At the PBEsol level, the band of the antisymmetric deformation of CH3 bonded to Si (6 modes per cell) at the reacting site before the step O-SiMe3* + GaMe3 → O-GaMe2* + SiMe4 (earlier: SiMe3(NMe2) binds at O-H and loses NMe2 as HNMe2) on α-cristobalite SiO2(101) surface with 4.9 single silanol groups per nm² (A_cell = 1.6 nm²) (remark: not checked against measurements) shows an infrared intensity (per cell, field normal to the surface) of 11 km/mol.
At the PBEsol level, the band of the rock of GeH2 bonded to two Ge (mixed with the motion of the slab's own bonds; rock of GeH3 bonded to Ge; one mode per cell) at the reacting site after the step Ge2H6(g) → Ge2H5* + H* (at the two atoms of one dimer (bare Si and bare Ge)) on otherwise H-covered Si(001)-2×1 (2.4 nm² cell) (remark: not checked against measurements; the product may have lower forms; less sure, as it couples to atoms that were held; rough, from few k-points) shows an infrared intensity (per cell, summed over both in-plane directions) of 5.7 km/mol.
According to PBEsol, the band of the bend of OH bonded to two Hf (the lower in wavenumber of 2 such; 2 modes per cell) at the reacting site before the step O-H* + MoOCl4 → O-MoOCl3* + HCl on (-111) facet of monoclinic HfO2 hydroxylated to 2.3 terminal and 2.3 bridging OH sites per nm² (A_cell = 1.3 nm²) (remark: not checked against measurements; other bonds also changed, which the equation doesn't show) has an infrared intensity (per cell, field normal to the surface) of 43 km/mol.
At the PBEsol level, the band of the bend of NH bonded to two Si (mixed with the antisymmetric Si-N stretch of NH bonded to two Si; the lower in wavenumber of 2 such; one mode per cell) at the reacting site after the step Ru(dmbd)(CO)3 → Ru(dmbd)(CO)2* + CO (dmbd = 2,3-dimethylbutadiene) on β-Si3N4(0001) with 6.0 NH2/nm² and 6.0 NH/nm² (A_cell = 1.5 nm²) (remark: not checked against measurements; the product may have lower forms) shows an infrared intensity (per cell, field normal to the surface) of 10 km/mol.
At the rev-vdW-DF2 level, the band of the C-C stretch of CH bonded to two C and Ru (the 3rd highest in wavenumber of 3 such; 3 modes per cell) at the reacting site after the step RuCp2 → C10H9Ru* + H* (RuCp2 dissociates at a C-H bond of a ring) on Ru(0001), with a quarter layer of O in hcp hollows (2×2) (1.0 nm² cell) (remark: not checked against measurements; the product may have lower forms) shows an infrared intensity (per cell, field normal to the surface) of 5.0 km/mol.
According to r2SCAN+rVV10, the band of the C-H stretch of CH3 bonded to three Mo (the higher in wavenumber of 2 such; one mode per cell) at the reacting site after the step Pt(MeCp)Me3 → Pt(MeCp)Me2* + Me* on bare Mo(110) (1.1 nm² cell) (remark: not checked against measurements; other bonds also changed, which the equation doesn't show; the product may have lower forms) has an infrared intensity (per cell, field normal to the surface) of 0.0 km/mol.
According to PBEsol, the band of the symmetric Mo-F stretch of F bonded to Mo (one mode per cell) at the reacting site after the step O-H* + O-MoF5* → (O)2MoF4* + HF (earlier: MoF6 binds at O-H and loses F as HF) on hydroxylated α-Al2O3(0001) with a bridging OH density of 15.3 nm⁻² (A_cell = 1.4 nm²) (remark: not checked against measurements; the product may have lower forms; less sure, as it couples to atoms that were held) has an infrared intensity (per cell, field normal to the surface) of 41 km/mol.